Calculated properties

(131) AuMg2Pd3 surface in Cmmm; r2SCAN; workfunction: 4.43 eV
sulvanite Cu3NbTe4 in P-43m; r2SCAN; V/N: 26.5 Å³/atom
Cu3Sn in Cmcm; r2SCAN; spin polarization of the current (negative for minority spin): 0.00 %; lowest Drude plasma frequency in any crystal direction: 5.76 eV; plasma frequency maximized over polarization directions: 7.06 eV; resistivity–mean free path product: 11.8 10⁻¹⁶ Ω m²; best-axis ρλ product: 10.0 10⁻¹⁶ Ω m²; (ρλ)_max (worst axis): 14.4 10⁻¹⁶ Ω m²
AgCo4GaSe8 in F-43m; HSE06; calculated direct band gap: 1.44 eV
(30-31) NZr3 surface in P6_322; r2SCAN; workfunction: 3.04 eV
Co4Ga3Ge in R3; r2SCAN; heat of formation: -0.12 eV atom⁻¹
ZnIn2GeAs4 in I-42m; r2SCAN+rVV10; lattice contribution to the thermal conductivity along a at room temperature (Boltzmann transport, r2SCAN functional): 13.49 W m⁻¹ K⁻¹; lattice thermal conductivity along the b axis at room temperature (BTE, r2SCAN): 13.49 W m⁻¹ K⁻¹; lattice thermal conductivity along [001] at room temperature obtained by solving the BTE with r2SCAN force constants: 13.03 W m⁻¹ K⁻¹; MFP below which phonons contribute 50% of κ_lat at room temperature (r²SCAN, BTE): 214.1 nm; directionally averaged lattice thermal conductivity κl at room temperature for a monoisotopic composition (Peierls–Boltzmann equation, r2SCAN): 13.45 W m⁻¹ K⁻¹; relative weight of four-phonon processes in the scattering of heat-conducting phonons at room temperature (r2SCAN Boltzmann transport): 11.1 %
Y7Rh3 in P63mc; Meep, on r2SCAN; wire-grid PER at 365 nm: 27.1 dB; optical transmission through the wire-grid polarizer (WGP) at 365 nm: 67 %